Simulation summary

pristine β-Si3N4(0001), C atom (bonded to 2 H, N and C; C-N 1.46 Å, C-C 1.53 Å; one of 3 alike) of intact adsorbed Zr(NEtMe)4, coverage 0.67 per nm²
functional: PBEsol ΔSCF on r²SCAN+rVV10 geometries
remark: its lab check passed, but had no case like this; the surface is metastable, as it has a lower form; partly dissociated, with a bond stretched by over 18%
core-level C 1s binding energy (from the vacuum level of the adsorbate-free surface, calibrated to one measured line): 291.38 eV

Al diffusion along the Σ3 (112)[1-10] symmetric tilt grain boundary in bcc Mo
functional: RPBE
remark: the same calculation in r2SCAN missed its lab check
segregation energy from its most stable site in bulk Mo (negative if bound): -0.02 eV

cubic niobium carbide (Fm-3m), vacancy-mediated vanadium diffusion, on Nb's site, paired with a vacancy of Nb
functional: r2SCAN meta-GGA
Bader charge of V (in the lowest state): 1.54 e
magnetic moment of V (in the lowest state): 0.94 μB
relaxation volume (in the lowest state): -6.5 Å³
shortest V-C distance (in the lowest state): 2.16 Å

clean aluminum (111) surface, ordered monolayer of the carboxylic acid C12H24O3 (R-COOH → RCOO* + ½ H2, R = 11-hydroxyundecyl), 3.63 molecules per nm², 1 per cell
functional: r²SCAN+rVV10 on rev-vdW-DF2 geometries
remark: not checked against measurements; a thicker slab binds a little more weakly
reaction energy per molecule (from the uncoated surface and the gas, negative if favourable): -2.70 eV

a-InGaZnO4 surface at a coverage of 6.9 OH/nm², band of the O-H stretch of OH bonded to Ga and Ti (one mode per cell) at the reacting site after the step O-H* + TiCl4 → O-TiCl3* + HCl, 1.2 nm² cell
functional: rev-vdW-DF2
remark: not checked against measurements; one small patch, and a learned potential made the glass; the product may have lower forms
infrared intensity (per cell, field normal to the surface): 19 km/mol

clean m-HfO2(-111), Cl atom (bonded to 2 Hf of the surface) of the adsorbed product of the step SiCl4 → SiCl3* + Cl*, coverage 0.76 per nm²
functional: r²SCAN ΔSCF on r²SCAN+rVV10 geometries
remark: not checked against measurements; the product may have lower forms
core-level Cl 2p3/2 binding-energy shift (relative to Cl bonded to Si in gaseous SiCl4): -3.30 eV
initial-state part of the Cl 2p3/2 shift (relative to Cl bonded to Si in gaseous SiCl4): -1.61 eV
final-state (screening) part of the Cl 2p3/2 shift (relative to Cl bonded to Si in gaseous SiCl4): -1.69 eV

w-indium nitride, interstitial Ag atom
functional: HSE06 + a hydrogenic model with r²SCAN's band mass
remark: an unsure finite-size correction; a lower state may be missing; less sure for a partly filled d or f shell; this method missed its lab check
transition level above valence band (+1/0): 0.68 eV
transition level below conduction band (+1/0): 0.00 eV

IrF6 adsorbed on the C2H5-precovered (3.9 nm⁻²), Al/Ir-terminated IrAl(110) surface, 1.02 nm² cell
functional: rev-vdW-DF2
net Bader charge on the adsorbate: -2.31 e
work function change on adsorption: 1.24 eV
highest harmonic wavenumber of the adsorbate: 609 cm-1

transition state in the aqueous cleavage of the Si-H bond of Si-H at a corner of a ten-atom cage cut from silicon and capped with H, as on a (111) face (a cluster model of silicon) by HF2⁻ with NH4⁺, 3 further explicit waters, etchant at 1 mol/L, its parts already together, direct path with no adduct; at this point: Si-F forms, Si-H breaks and H transfer
functional: B3LYP-D4/C-PCM
Si-H distance (bond to the leaving group): 1.726 Å
magnitude of the imaginary frequency: 434 cm-1
Si-F distance (forming bond): 1.713 Å
angle between the forming bond and the bond to the leaving group: 81 degrees

elementary step SiHCH3* → SiCH3* + H* on the Si-terminated (210) surface of HfSi (cell with b < c < a)
functional: rev-vdW-DF2
remark: this method missed its lab check
activation barrier from the adsorbed reactant: 0.57 eV

CoI2 adsorbed on Co/Si-terminated CoSi2(110)
functional: rev-vdW-DF2
shortest bond from adsorbate Co to surface Si: 2.26 Å
shortest bond from adsorbate Co to surface Co: 2.71 Å
shortest bond from adsorbate I to surface Co: 2.60 Å
Co-I bond length within the adsorbate: 2.62 Å

2H-aluminum nitride, Fe substitutional on Al, charge +1, spin 2, about C3v symmetry, nucleus: Al with 4 N at 1.87 to 1.95 Å, 3.12 Å from the atom with the most spin, mean of 3 alike
functional: DD-PBE0 on HSE06 geometries
remark: the isotropic part lacks core polarization
isotropic ²⁷Al hyperfine coupling a: 4.93 MHz
axial ²⁷Al hyperfine coupling b (A∥ = a + 2b): 0.74 MHz